Simulation summary

| Formula | Case | Theory | Remark | Zinc-67 nuclear quadrupole coupling constant (NQCC) [MHz] | η | Atomic spin population (Voronoi partitioning) [electrons] | Np↑ − Np↓ in the atom's PAW sphere [electrons] | d-orbital spin population in the atom's PAW sphere [electrons] |
|---|---|---|---|---|---|---|---|---|
| ZnO | vacancy on the O sublattice (V_O), charge +1, spin 1/2, about C3v symmetry, nucleus: Zn with 4 O at 1.96 to 2.01 Å, 5.26 Å from the atom with the most spin, mean of 3 alike | HSE06 | this charge is never the stable one | 7.99 | 0.27 | 0.002 | 0.001 | 0.001 |